Relaxed structures from a DFT study of a free-standing 2.95 nm thick (001) film of NbAs (I41md); 20 atomic layers, unlike faces with the top one Nb-terminated

They can include metastable forms, forms that only their symmetry keeps from distorting, and reference structures, such as a clean host or a free molecule. Many lattices were held, and may come from another functional.

A film (10 As and 10 Nb atoms), relaxed in PBEsol:
20
Lattice="3.4692 0 0 0 3.4692 0 0 0 42.5" pbc="T T F"
As 1.735 0 7.747
Nb 0 1.735 8.702
As 1.735 1.735 10.659
Nb 0 0 11.612
As 0 1.735 13.565
Nb 1.735 0 14.504
As 0 0 16.46
Nb 1.735 1.735 17.397
As 1.735 0 19.352
Nb 0 1.735 20.288
As 1.735 1.735 22.241
Nb 0 0 23.176
As 0 1.735 25.129
Nb 1.735 0 26.063
As 0 0 28.016
Nb 1.735 1.735 28.948
As 1.735 0 30.902
Nb 0 1.735 31.84
As 1.735 1.735 33.819
Nb 0 0 34.582

A film (10 As and 10 Nb atoms), relaxed in r2SCAN:
20
Lattice="3.4692 0 0 0 3.4692 0 0 0 42.5" pbc="T T F"
As 1.735 0 7.463
Nb 0 1.735 8.463
As 1.735 1.735 10.442
Nb 0 0 11.432
As 0 1.735 13.407
Nb 1.735 0 14.381
As 0 0 16.358
Nb 1.735 1.735 17.328
As 1.735 0 19.306
Nb 0 1.735 20.275
As 1.735 1.735 22.253
Nb 0 0 23.222
As 0 1.735 25.199
Nb 1.735 0 26.167
As 0 0 28.144
Nb 1.735 1.735 29.113
As 1.735 0 31.087
Nb 0 1.735 32.06
As 1.735 1.735 34.062
Nb 0 0 34.836

A film (10 As and 10 Nb atoms, net moment 1.6 μB), relaxed in r2SCAN:
20
Lattice="3.4692 0 0 0 3.4692 0 0 0 42.5" pbc="T T F"
As 1.735 0 7.462
Nb 0 1.735 8.463
As 1.735 1.735 10.442
Nb 0 0 11.431
As 0 1.735 13.406
Nb 1.735 0 14.381
As 0 0 16.358
Nb 1.735 1.735 17.328
As 1.735 0 19.306
Nb 0 1.735 20.275
As 1.735 1.735 22.253
Nb 0 0 23.222
As 0 1.735 25.199
Nb 1.735 0 26.167
As 0 0 28.142
Nb 1.735 1.735 29.11
As 1.735 0 31.085
Nb 0 1.735 32.063
As 1.735 1.735 34.073
Nb 0 0 34.834
